DFT results

Rb2Cu3PdF12 (R-3m, #166) by r2SCAN+U → Rb 4p PDOS per atom integrated over occupied states 6.0, VBM-referenced center of mass of the occupied Rb 4p partial DOS -8.28 eV, Cu 3d PDOS per atom integrated over occupied states 9.1, VBM-referenced center of mass of the occupied Cu 3d partial DOS -2.53 eV, Pd 4d PDOS per atom integrated over occupied states 7.6, VBM-referenced center of mass of the occupied Pd 4d partial DOS -3.53 eV
Sr2Mg4InSn3 (P-4m2, #115) by r2SCAN meta-GGA → Sn 5p PDOS per atom integrated over occupied states 4.2, Sn 5p-band center vs. EF (occupied states) -2.04 eV
LaPt6Ge3Si (P-6m2, #187) by r2SCAN meta-GGA → La 5d PDOS per atom integrated over occupied states 2.3, La 5d-band center vs. EF (occupied states) -3.58 eV, La 4f PDOS per atom integrated over occupied states 0.2, La 4f-band center vs. EF (occupied states) -2.74 eV, Pt 5d PDOS per atom integrated over occupied states 9.0, Pt 5d-band center vs. EF (occupied states) -4.18 eV
LiAuI6 (P-1, #2) by r2SCAN+rVV10 → Au 5d PDOS per atom integrated over occupied states 9.4, VBM-referenced center of mass of the occupied Au 5d partial DOS -4.07 eV, I 5p PDOS per atom integrated over occupied states 5.2, VBM-referenced center of mass of the occupied I 5p partial DOS -1.79 eV
GdCo9Si4 (I4/mcm, #140) by r2SCAN meta-GGA → Si 3p PDOS per atom integrated over occupied states 3.1, Si 3p-band center vs. EF (occupied states) -4.42 eV
Cs3KCr2Br9 (P-3m1, #164) by r2SCAN+U+rVV10 → Br 4p PDOS per atom integrated over occupied states 5.6, VBM-referenced center of mass of the occupied Br 4p partial DOS -2.73 eV
MgZrPd2Sb2 (I-42d, #122) by r2SCAN meta-GGA → Sb 5p PDOS per atom integrated over occupied states 3.9, VBM-referenced center of mass of the occupied Sb 5p partial DOS -3.61 eV
Pd2Cu3Zn (C2/m, #12) by r2SCAN meta-GGA → Pd 4d PDOS per atom integrated over occupied states 9.5, Pd 4d-band center vs. EF (occupied states) -2.93 eV, Cu 3d PDOS per atom integrated over occupied states 9.8, Cu 3d-band center vs. EF (occupied states) -2.80 eV, Zn 3d PDOS per atom integrated over occupied states 10, Zn 3d-band center vs. EF (occupied states) -7.35 eV
La2Cu3AlGe4 (P-4m2, #115) by r2SCAN meta-GGA → Al 3p PDOS per atom integrated over occupied states 2.0, Al 3p-band center vs. EF (occupied states) -4.74 eV, Ge 4s PDOS per atom integrated over occupied states 1.4, Ge 4s-band center vs. EF (occupied states) -8.96 eV, Ge 4p PDOS per atom integrated over occupied states 3.0, Ge 4p-band center vs. EF (occupied states) -3.34 eV
Ti3Pt4Sb4 (I-42m, #121) by r2SCAN meta-GGA → Ti 3d PDOS per atom integrated over occupied states 2.8, VBM-referenced center of mass of the occupied Ti 3d partial DOS -1.96 eV, Pt 5d PDOS per atom integrated over occupied states 9.0, VBM-referenced center of mass of the occupied Pt 5d partial DOS -3.99 eV, Sb 5s PDOS per atom integrated over occupied states 1.6, VBM-referenced center of mass of the occupied Sb 5s partial DOS -9.76 eV
DyWO4Br (P-1, #2) by r2SCAN meta-GGA → Dy 5d PDOS per atom integrated over occupied states 1.2, VBM-referenced center of mass of the occupied Dy 5d partial DOS -3.91 eV, W 5d PDOS per atom integrated over occupied states 3.1, VBM-referenced center of mass of the occupied W 5d partial DOS -5.26 eV, O 2p PDOS per atom integrated over occupied states 4.8, VBM-referenced center of mass of the occupied O 2p partial DOS -3.75 eV
C20H20N6NiO10 (P-1, #2) by r2SCAN+rVV10 → Ni 3d PDOS per atom integrated over occupied states 8.3, VBM-referenced center of mass of the occupied Ni 3d partial DOS -1.42 eV, C 2p PDOS per atom integrated over occupied states 2.6, VBM-referenced center of mass of the occupied C 2p partial DOS -5.53 eV, O 2p PDOS per atom integrated over occupied states 4.6, VBM-referenced center of mass of the occupied O 2p partial DOS -4.34 eV